DFT results

With r²SCAN, we obtain for ordered MgSe0.5S0.5 in R-3m a net magnetic moment μ of 0.00 μB per atom. With r²SCAN, we obtain for intermetallic Ni6In4SnBi3 in R3m a net magnetic moment μ of 0.00 μB per atom. Calculations on intermetallic Co5Ni2 in C2/m with r²SCAN yield a net magnetic moment μ of 1.51 μB per atom. Calculations on the lanthanum ruthenium rhodium silicide La10Ru7Rh3Si10 in P-4m2 with r²SCAN yield a net magnetic moment μ of 0.00 μB per atom. Calculations on intermetallic Zr3Ni6Al2 in Im-3m with r²SCAN yield a net magnetic moment μ of 0.00 μB per atom. With HSE, we obtain for Zn3Sb4O6F6 in I-43m a net magnetic moment μ of 0.00 μB per atom. With r²SCAN, we obtain for the titanium cobalt silicide Ti4Co7Si4 in R3m (remark: the magnetic order is undecided) a net magnetic moment μ of 0.33 μB per atom. With r²SCAN, we obtain for Fe2B in Fddd a net magnetic moment μ of 1.57 μB per atom. In the lab, Fe2B (I4/mcm) shows a saturation moment per atom of 1.27 μB (extrapolated to 0 K). Calculations on intermetallic ScNi2 in Fd-3m with r²SCAN yield a net magnetic moment μ of 0.00 μB per atom. Calculations on the nickel iridium germanide NiIr2Ge6 in P4/mbm with r²SCAN yield a net magnetic moment μ of 0.00 μB per atom. With r²SCAN, we obtain for the magnesium nickel hydride MgNi2H3 in Cmce a net magnetic moment μ of 0.00 μB per atom. Calculations on ε-Bi2O3 in Pccn with r²SCAN yield a net magnetic moment μ of 0.00 μB per atom. With r2SCANh, we obtain for Sr32PbGe7N32 in C2 a net magnetic moment μ of 0.00 μB per atom. Calculations on ZnAl2SiN4 in Pmn21 with HSE yield a net magnetic moment μ of 0.00 μB per atom. Calculations on Sr2BiI in R-3m with r2SCAN+rVV10 yield a net magnetic moment μ of 0.00 μB per atom. Calculations on the radium nickel oxide RaNi4O8 in R-3m with r2SCAN+U yield a net magnetic moment μ of 0.00 μB per atom.